formula	space group	theory	remark	mixing energy relative to Pt₅Ag₄ and Cu₅Ag₄ in the I4/mmm structure [meV per atom]
Cu₄PtAg₄	I4/mmm	EAM (force field)	doubtful: the cell and its end members may not have kept one structure	-4.219